First-principles data

Sc₄Mg₃Ag [P4/mmm] was studied in r2SCAN, where its energy of formation equals -0.1 eV per atom.